Computed values

Formula  System  Theory  Remark  298 K enthalpy referenced to the isolated reactants [kJ/mol]
the reactant complex of the gas-phase protolysis AlF3 + CH3SH → Al(CH3S)F2 + HF  singlet  PBE0-D3(BJ)//ωB97X-D3(BJ)  not checked against measurements  -109.4
Ga(CH₂)(CH₃)₂···OH product complex formed by gas-phase abstraction from Ga(CH₃)₃ by atomic oxygen  triplet  r2SCAN-D4//ωB97X-D3(BJ)  not checked against measurements  -202.1
reactant complex of the gas-phase abstraction Ru(cymene)(chd) + OH → Ru(cyclo[CH2CHCHCHCHCH])(cymene) + H2O  doublet; chd: 1,3-cyclohexadiene, cymene: p-cymene  ωB97M-V//ωB97X-D3(BJ)  not checked against measurements  -148.0
reactant-complex minimum on the gas-phase potential energy surface for the protolysis HfCl₄ + CH₃C(O)OH → Hf(CH₃C(O)O)Cl₃ + HCl  singlet  r2SCAN-D4//ωB97X-D3(BJ)  not checked against measurements  -89.5
intermediate of the gas-phase ligand exchange MoO2(acac)2 + BH3 → MoH(O)2(acac) + BH2OC(CH3)(CHC(CH3)(O))  singlet, with both the old and the new bonds; acac: acetylacetonate  r2SCAN-D4//ωB97X-D3(BJ)  not checked against measurements  -49.7
the product complex of the gas-phase ligand exchange Co(tmeda)Cl2 + AlI3 → Co(tmeda)ClI + AlClI2  quartet; tmeda: tetramethylethylenediamine  PBE0-D3(BJ)//ωB97X-D3(BJ)  not checked against measurements  -155.2
product complex of the gas-phase ligand exchange Hf(N(CH3)2)3Cp + AlCl3 → Hf(N(CH3)2)2CpCl + Al(N(CH3)2)Cl2  singlet  ωB97M-V//ωB97X-D3(BJ)  not checked against measurements  -254.1
pre-reactive complex for the oxidative addition reaction RhCl(PF₃) + SiHCl₃ → RhH(SiCl₃)Cl(PF₃) in the gas phase  triplet  PBE0-D3(BJ)//ωB97X-D3(BJ)  not checked against measurements  -43.7
entrance-channel complex of the gas-phase AlF₃ + PH₃ → Al(PH₂)F₂ + HF protolysis  singlet  PW6B95-D3(BJ)//ωB97X-D3(BJ)  not checked against measurements  -84.0
post-reaction complex for the gas-phase ligand metathesis WO₂Cl₂ + In(CH₃)₃ → WO₂(CH₃)Cl + In(CH₃)₂Cl  singlet  r2SCAN-D4//ωB97X-D3(BJ)  not checked against measurements  -123.9
product-complex minimum on the gas-phase potential energy surface for the protolysis HfH₂(CH₃O)₂ + H₂ → HfH₃(CH₃O) + CH₃OH  singlet  PBE0-D3(BJ)//ωB97X-D3(BJ)  not checked against measurements  108.5
reactant complex of the gas-phase insertion ScCp2Cl + SiF2 → Sc(SiClF2)Cp2  singlet  r2SCAN-D4//ωB97X-D3(BJ)  not checked against measurements  -106.3
product complex of the gas-phase silylation Rh(acac)(cod) + SiHCl3 → Rh(SiCl3)(cod) + Hacac  singlet; Hacac: acetylacetone (enol), acac: acetylacetonate, cod: 1,5-cyclooctadiene  PW6B95-D3(BJ)//ωB97X-D3(BJ)  not checked against measurements  -17.8
post-reaction complex for the gas-phase ligand metathesis SiBr₃CH₃ + Al(CH₃)₃ → SiBr₂(CH₃)₂ + Al(CH₃)₂Br  singlet  PBE0-D3(BJ)//ωB97X-D3(BJ)  not checked against measurements  -141.8
intermediate of the gas-phase ligand exchange Ir(EtCp)(cod) + AlH3 → IrH(cod) + AlH2(EtCp)  singlet, with both the old and the new bonds; cod: 1,5-cyclooctadiene  ωB97M-V//ωB97X-D3(BJ)  not checked against measurements  -63.3
post-reaction complex for the gas-phase ligand metathesis SiHBr₃ + AlH₃ → SiH₂Br₂ + AlH₂Br  singlet  PBE0-D3(BJ)//ωB97X-D3(BJ)  not checked against measurements  -114.5